| formula | symmetry | method | enthalpy of formation [eV per atom] |
|---|---|---|---|
| tetragonal ordered Ba0.5Sr2.5Al10Si2 | P4/mmm, tetragonal | r²SCAN | -0.26 |